When a Zn atom (bonded to 3 O and 1 H; to 4 O without the defect; 1.98 Å from the defect) at an O vacancy holding two H (charge +2; as one H on metal and a hydroxyl; the missing O was bonded to 1 In and 3 Zn; nearest metals Zn at 2.0 Å, Zn at 2.0 Å, In at 2.1 Å, Zn at 2.4 Å and Zn at 3.6 Å) in non-crystalline In–Ga–Zn oxide with [In]:[Ga]:[Zn] = 1:1:2 is calculated with HSE06 on r²SCAN geometries (remark: such values missed their lab check; a learned potential made the glass), the ⁶⁷Zn quadrupole coupling C_Q (eQV_zz/h) is 38.8 MHz.
When an O atom (bonded to 2 In and 1 Ga; 3.33 Å from the defect) at an O vacancy holding one H (charge +1; as H on metal; the missing O was bonded to 1 In, 1 Ga and 2 Zn; nearest metals Ga at 1.9 Å, Zn at 2.0 Å, In at 2.3 Å, Zn at 2.6 Å and Ga at 3.5 Å) in InGaZnO4 (amorphous, low density, 5.53 g/cm³) is calculated with DFT (r2SCAN) (remark: such values missed their lab check; a learned potential made the glass), the ¹⁷O C_Q is 4.42 MHz and the electric-field-gradient (EFG) asymmetry η is 0.35.
We ran scalar-relativistic MP2 on an isolated pair of neutral Cu and As atoms (lowest electronic state found, relative to the separate atoms) (remark: not checked against measurements) and found that its pair interaction energy at an interatomic distance of 1.2 Å is 36.05 eV, its pair interaction energy at an interatomic distance of 1.3 Å is 21.64 eV, its pair interaction energy at an interatomic distance of 1.4 Å is 12.59 eV, its pair interaction energy at an interatomic distance of 1.5 Å is 6.824 eV, its pair interaction energy at an interatomic distance of 1.6 Å is 3.168 eV and its pair interaction energy at an interatomic distance of 1.8 Å is -0.504 eV.
We ran ωB97M-V/SMD//B3LYP-D4 on the aqueous cleavage of the Si-N bond of Si(NH2)(OH)2-N(SiH3)2 (a cluster model of silicon nitride) by HF (3 further explicit waters, etchant at 1 mol/L, associative path) (remark: this method missed its lab check) and found that its ΔG of the product complex vs. separated reactants (25 °C) is -70.2 kJ mol⁻¹.
When a single Ir adatom on a pseudomorphic two-layer Cu film on Ir(111) is calculated with r²SCAN+rVV10 (remark: not checked against measurements; the adatom is metastable, as it's lower once it enters or rearranges the surface; it's partly embedded in the top layer; the program warned about an electronic state; the added element's arrangement is assumed), the adatom migration barrier for hopping in the most favorable direction is 0.477 eV and the energy barrier for the exchange mechanism with a surface atom is 0.032 eV.
When SiH2 adsorbed on single-layer MoS2 without a substrate (molecular adsorption, coverage 0.72 nm⁻²) is calculated with ωB97M-V//r²SCAN+rVV10 (remark: not checked against measurements), the adsorbate binding energy E_b (more negative = stronger binding) is -0.85 eV.
When an O atom (bonded to 3 In at 2.02 to 2.21 Å) in amorphous In-Ga-O with In:Ga = 3:1 (defect-free, melt-quenched sample 1) is calculated with r²SCAN with semicore states (remark: such values missed their lab check; a learned potential made the glass), the ¹⁷O C_Q is 5.09 MHz.
We ran PBE0-D3(BJ) on r²SCAN+rVV10 geometries on the reaction Ta-O + H2O → Ta-OH + H-O of one molecule with one Ta-O bond in Ta2O5 glass (for cleavage of one 1.85 Å bond selected for a low transition-state energy, where the attacked Ta has 5 O neighbors and the departing O has 2 Ta neighbors, with an Ta–O–Ta angle of 134°) (remark: a learned potential made the glass; the attacked bond doesn't fully break) and found that its calculated Γ-point electronic gap of the cell in the reaction's final state is 5.47 eV.
We ran r²SCAN+rVV10//rev-vdW-DF2 on the reaction 3 Rh(acac)3(g) + 4 SiH3N(CH3)2(g) → Rh3Si4(s) + 4 CH3NCH2(g) + 9 CH3CCH(g) + 63/8 CH2CO(g) + 9/4 CO2(g) + 8 H2(g) + 45/8 H2O(g) (acac: acetylacetonate) (remark: this method missed its lab check, putting depositions too far uphill) and found that its electronic contribution to the reaction energy is 31.53 eV, its Gibbs reaction energy at 200 °C, all gases at 1 bar each is 6.21 eV, its Gibbs reaction energy at 300 °C, all gases at 1 bar each is 1.57 eV and its Gibbs reaction energy at 400 °C, all gases at 1 bar each is -3.04 eV.
We ran DFT (r2SCAN) on Cl at the (10-11)[1-210] symmetric tilt grain boundary in hcp Ru (one solute atom per 0.66 nm²) (remark: this method missed its lab check) and found that its energy change on moving the solute from a substitutional site in bulk Ru to the most stable segregation site is -0.69 eV.
We ran LAK on r²SCAN geometries on an O atom (bonded to 3 In and 1 Zn at 2.10 to 2.33 Å) in non-crystalline In–Ga–Zn oxide with [In]:[Ga]:[Zn] = 5:1:3 (defect-free, melt-quenched sample 4) (remark: such values missed their lab check; a learned potential made the glass) and found that its ¹⁷O C_Q is -1.84 MHz.
We ran PBEsol ΔSCF on r²SCAN+rVV10 geometries on an F atom (bonded to Br; accepting 2 H bonds from O; one of 3 alike) of intact adsorbed BrF3 on hydroxylated α-Al2O3(0001) slab carrying 15.3 bridging OH groups per square nanometer of surface (adsorbate coverage of 0.73 per nm²) (remark: not checked against measurements; less sure, as electrons probably drifted into a level that the hole pulls down) and found that its F 1s XPS peak shift on the binding-energy scale (zero at F bonded to Br in gas-phase BrF3, with its heavy neighbor 1.83 Å away) is -2.82 eV.